W6CoPt in P4/mmm by PBE (remark: doubtful: it includes the strain energy of another functional's geometry) => ΔHf 0.15 eV per atom